formula & space group & system & method & remark & E$_{f}$ [eV atom⁻¹] & expt. \\
\hline
tetragonal TiGeO$_{4}$ & P$\bar{4}$m2 & - & DFT (PBE) & - & -2.13 & - \\
trigonal TaMoS$_{3}$Se & P3m1 & - & PBE+D3(BJ) & - & -0.96 & - \\
In4AlAs2Sb3 & R3m & - & PET-MAD-S 1.6 (machine-learned potential) & - & -0.28 & - \\
Ti3VO6 & R3 & - & DFT (PBEsol) & - & -2.88 & - \\
tetragonal Y$_{5}$Pt$_{2}$Bi & I4/mcm & - & DFT (PBE) & doubtful: it includes the strain energy of another functional's geometry & -0.92 & - \\
hexagonal Ho$_{10}$CoGa$_{3}$ & P6$_{3}$/mmc & - & DFT (PBE) & - & -0.34 & - \\
tetragonal Sr$_{2}$BiNbO$_{6}$ & P4/mmm & - & AM05 & doubtful: it includes the strain energy of another functional's geometry & -2.37 & - \\
orthorhombic ordered Mg$_{0.5}$Zn$_{0.5}$Sn$_{2}$O$_{5}$ & Amm2 & - & DFT-LDA & - & -2.08 & - \\
cubic Ba$_{2}$ZrSnO$_{6}$ & Fm$\bar{3}$m & - & DFT (PBEsol) & - & -2.87 & - \\
InB5N6 & P3m1 & - & rev-vdW-DF2 & doubtful: it includes the strain energy of another functional's geometry & -0.60 & - \\
TiTa2NbC4 & C2/m & - & DFT (PBEsol) & - & -0.76 & - \\
cubic CsKMnH$_{6}$ & F$\bar{4}$3m & - & DFT (PBEsol) & - & -0.10 & - \\
monoclinic Ba$_{8}$NBi$_{4}$F & C2/m & - & PET-MAD-S 1.6 (machine-learned potential) & - & -1.50 & - \\
monoclinic ordered TlSn$_{0.5}$Ge$_{0.5}$Cl$_{3}$ & Pm & - & DFT (PBEsol) & - & -0.97 & - \\
trigonal Pb$_{2}$SnS$_{2}$Se & P3m1 & - & DFT (PBE) & - & -0.51 & - \\
monoclinic ordered GeS$_{0.5}$Se$_{1.5}$ & C2 & - & SCAN & doubtful: it includes the strain energy of another functional's geometry & -0.31 & - \\
orthorhombic ordered Mg$_{0.4}$Hg$_{0.6}$Se$_{0.2}$Te$_{0.8}$ & Imm2 & - & r2SCAN meta-GGA & - & -0.54 & - \\
tetragonal HfVN$_{2}$ & P4/mmm & - & DFT (PBEsol) & - & -1.42 & - \\
orthorhombic IrCoSi$_{2}$ & Pmn2$_{1}$ & - & WC & doubtful: it includes the strain energy of another functional's geometry & -0.63 & - \\
hexagonal SrO & P6$_{3}$/mmc & starting prototype: wurtzite & DFT-LDA & - & -3.03 & SrO (NaCl type, Fm-3m): formation enthalpy -592 kJ/mol (298 K) \\
LiMg14Ga & Amm2 & - & revPBE & doubtful: it includes the strain energy of another functional's geometry & -0.03 & - \\
hexagonal NbN & P6$_{3}$mc & - & DFT (PBE) & doubtful: it includes the strain energy of another functional's geometry & -0.76 & NbN (phase not stated): formation enthalpy -236.4 kJ/mol, or -1.225 eV/atom (298.15 K) \\
trigonal GeBi$_{3}$SbTe$_{7}$ & P3m1 & - & rev-vdW-DF2 & - & -0.18 & - \\
cubic Mg$_{3}$P$_{2}$ & Pn$\bar{3}$m & - & DFT (PBEsol) & - & -0.47 & Mg3P2 (Ia-3): formation enthalpy -464 kJ/mol (298 K) \\